Simulation summary

Crystal, Functional, Remark, "Activation barrier of the forward step, referenced to the local minimum just before the saddle point [eV]", Reverse Ea from the product-side minimum next to the TS [eV]
reaction Mo(NH)I2* → Mo(NH)I* + I* on β-Mo2N(001), non-spin-polarized r2SCAN+rVV10//rev-vdW-DF2, the same calculation in rev-vdW-DF2 missed its lab check; these minima needn't be the lowest, 0.064, 0.191
dissociation of adsorbed AlH(CH₃)₂ to adsorbed AlH(CH₃) and CH₃ on RuAl(100), non-spin-polarized r2SCAN+rVV10//rev-vdW-DF2 in VASP, the same calculation in rev-vdW-DF2 missed its lab check; these minima needn't be the lowest, 0.809, -0.016
the reaction CCHCHCHC* → CHCHC* + CHC* on Ru(10-11), non-spin-polarized r2SCAN+rVV10//rev-vdW-DF2 in VASP, the same calculation in rev-vdW-DF2 missed its lab check; these minima needn't be the lowest, 1.102, 0.481
reaction CH3N(CH3)CHCHN(CH3)CH3* → CH3N(CH2)CHCHN(CH3)CH3* + H* on δ-Ni2Si(100), non-spin-polarized r2SCAN+rVV10//rev-vdW-DF2, the same calculation in rev-vdW-DF2 missed its lab check; these minima needn't be the lowest, 0.462, 0.522
reaction NH2* + O* → NH* + OH* on CoSi2(110), non-spin-polarized r2SCAN+rVV10//rev-vdW-DF2 in VASP, the same calculation in rev-vdW-DF2 missed its lab check; these minima needn't be the lowest, 0.793, 0.092
reaction SiH* → H* + Si* on ZrSi2(021), non-spin-polarized r2SCAN+rVV10//rev-vdW-DF2, the same calculation in rev-vdW-DF2 missed its lab check; these minima needn't be the lowest, 0.296, 0.202
CHOH* → COH* + H* reaction on IrAl(110), non-spin-polarized r2SCAN+rVV10//rev-vdW-DF2, the same calculation in rev-vdW-DF2 missed its lab check; these minima needn't be the lowest, 0.940, 0.943
the reaction SiHCl2* → SiHCl* + Cl* on CsCl-type RuSi(110), non-spin-polarized r2SCAN+rVV10//rev-vdW-DF2 in VASP, the same calculation in rev-vdW-DF2 missed its lab check; these minima needn't be the lowest, 0.797, 0.033